{"formula": "NbAc2LiO6(010) slab", "sg": "P21/c", "xc": "r²SCAN", "specific surface energy [J m⁻²]": 0.9}
{"formula": "ZnAl2", "sg": "P-3m1", "case": "(10-11) surface", "xc": "r²SCAN", "specific surface energy [J m⁻²]": 0.9}
{"formula": "Ga2Ni2Ge(0001) slab", "sg": "P3m1", "case": "spin-restricted", "xc": "r²SCAN", "specific surface energy [J m⁻²]": 1.2}
{"formula": "Ta4AuBi10LaO28(001) slab", "sg": "P1", "xc": "r²SCAN", "specific surface energy [J m⁻²]": 0.6}
{"formula": "Ti3Ru6AlSi2", "sg": "Fddd", "case": "(010) surface", "xc": "r²SCAN", "specific surface energy [J m⁻²]": 2.6}
{"formula": "Sn2Al3Ru8Ta3(101) slab", "sg": "P4/mmm", "xc": "r²SCAN+rVV10", "specific surface energy [J m⁻²]": 2.7}
{"formula": "OsRe3V3Ge(32-51) slab", "sg": "R-3m", "xc": "r²SCAN", "specific surface energy [J m⁻²]": 3.1}
{"formula": "Ir2Nb(111) slab", "sg": "P4/mcc", "xc": "r²SCAN+rVV10", "specific surface energy [J m⁻²]": 2.5}
{"formula": "Ta2Ti2Au2N3(0001) slab", "sg": "R-3m", "xc": "r²SCAN", "specific surface energy [J m⁻²]": 1.0}
{"formula": "Sn6Mn6Hf(20-21) slab", "sg": "P6/mmm", "xc": "r²SCAN", "specific surface energy [J m⁻²]": 1.0}
{"formula": "GaBe3Ti2(21-30) slab", "sg": "P63/mmc", "xc": "r²SCAN", "specific surface energy [J m⁻²]": 2.4}
{"formula": "WCrCo2B2", "sg": "Pmn21", "case": "(001) surface", "xc": "r²SCAN", "specific surface energy [J m⁻²]": 3.5}